Calculated properties

The (101) surface of Nb3Si2 [P4/mbm] (9.3 Å film) was studied in HSE06, where its work function equals 3.76 eV.
Within HISS, a tellurium-on-selenium substitution (Te_{Se}) (next to 2 Mo and 1 Sn) in a sheet of MoSe4Sn (1 out of 24) (remark: doubtful: this k-mesh is coarse for a metal) is found to have a work function of 5.83 eV.